Simulation summary

Formula	Space group	System	Method	⟨dNN⟩ [Å]	Average nearest-neighbor distance at the 4-coordinate Ti site [Å]
C2SiTi	P6_3mc, hexagonal	on the lattice of ZrSiC2	PBEsol	1.994	2.090